First-principles data

- N on O's site near the interface of amorphous SiO2 on β-Ga2O3(-201), 3.1 Å into the β-Ga2O3 from interface 1: HISS (remark: one site in one model; shallow levels aren't counted) stable charge with the Fermi level at the VBM of β-Ga2O3 1 e, thermodynamically stable charge state with Fermi level at the conduction band edge of β-Ga2O3 -1 e